Simulation summary

PBEsol gives Ge2 Nb2 Pd1 Pt1 [Pmc2₁, No. 26] a formation energy per atom of -0.59 eV/atom.
HSE06 gives Ag2 Al1 Ga1 Se6 Zn2 [P1, No. 1] a theoretical band gap Eg of 1.29 eV.
MACE-MPA-0 (machine-learned potential) predicts that Ga3 Ni2 Ti3 [P6̄2m, No. 189] (remark: without LO-TO splitting) has a highest optical phonon frequency at Γ of 235 1/cm.
HSE06 gives Al1 Bi1 O3 [R3c, No. 161] (keeping the BiFeO₃ lattice) a theoretical Eg (direct) of 4.295 eV.